Computed values

SnSi4Ge2C (space group Cm, #8), -1.5% biaxial strain parallel to (001); GFN1-xTB (tight binding); energy relative to the unstrained cell 3.702 meV/atom; mean in-plane stress, positive in tension -1.516 GPa
BaMg2O3 (space group Immm), -0.75% biaxial strain in the (010) plane; r²SCAN; volume 13.0 Å³ per atom
GeSiO4 (space group Cmmm, #65), -2% biaxial strain parallel to (001); GGA-PBEsol; calculated smallest direct gap 3.342 eV
Sn2GePb5 (space group Pm, #6); GGA-PBEsol; density of states within about 0.2 eV of the Fermi level 0.215 states/eV per atom